Task: estimate the r²SCAN, for the best-conducting or the mean polarisation result for LiMgHg (I4mm, #107).
Answer: first plasmon energy E_p (best-conducting or mean polarisation) 9.31 eV

Q: What does r²SCAN give for Na2Ni3S4 (Fmmm, #69)?
A: The static dielectric constant is 17.8.

Task: estimate the r²SCAN result for MgIr (Pm-3m, #221).
Answer: total magnetic moment per atom 0.00 μB per atom

Q: What does r²SCAN, of the electrons alone give for KBe4As3 (P4/mmm, #123)?
A: The real part of the refractive index is 2.762.

Q: What does GGA-PBEsol give for HfNb8C8 (P-31m, #162)?
A: The ΔH_f is -0.73 eV/atom.

Q: What does HSE give for KHg(CN)2I (Cmcm)?
A: The calculated band-gap energy is 3.55 eV.

Q: What does an independent-particle absorption spectrum (r²SCAN, shifted to G0W0's gap) give for ordered SnTe0.5Se0.5 (P2_1/m, #11) (gap: G0W0, wavelength: 1064, thickness: 500)?
A: The calculated blueshift of the optical absorption onset from the electronic band gap is 0.16 eV, the difference in optical absorption threshold between polarizations is 0.27 eV, the absorption coefficient at 1064 nm is 10.65 per μm, the maximum theoretical power conversion efficiency (PCE) of a solar absorber layer 500 nm thick is 10.4 %, the n at 1064 nm is 5.93 and the birefringence (λ = 1064 nm) is 0.692.

Q: What does r²SCAN+rVV10 (with r²SCAN's spin-orbit coupling added) give for Bi2AuGeSe5 (P2/m, #10) (gap: own, wavelength: 589, thickness: 500)?
A: The calculated difference between the minimum direct and fundamental band gaps including spin–orbit coupling is 0.02 eV.